{"compound": "MnCo3Ga4", "space_group": "#123", "method": "PET-OMat-S (machine-learned potential)", "formation energy per atom [eV/atom]": -0.2}
{"compound": "ordered KBr0.5I0.5", "space_group": "#123", "method": "r²SCAN", "formation energy per atom [eV/atom]": -1.9}